DFT results

ordered CuAlSe1.5S0.5 [C2], substitutional vanadium impurity at the Cu site by r2SCAN with HSE06 band edges -> luminescence band width at room temperature for capture of a hole by the defect with charge 0 0.38 eV
palmierite-type Ba3Nb2O8(10-11) [R-3m], half a layer of Ba termination above Ba and O, from the bulk band edges by DFT (r2SCAN) -> IP 5.05 eV
NdRe2 [P63/mmc], (10-10) surface, ending in Nd2Re over 2 Re by DFT (r2SCAN) -> surface energy σ 1.61 J/m2
InGa2Sb3 [Cc], Sb on Ga's site, site 4a at 0.0 0.42 -0.0, in the growth that favours it most by r2SCAN+rVV10 with HSE06 band edges -> formation energy (charge +2, Fermi level at VBM) 0.89 eV, formation energy (charge +1, Fermi level at VBM) 1.23 eV, formation energy (charge 0, Fermi level at VBM) 1.82 eV, formation energy (charge -1, Fermi level at VBM) 3.09 eV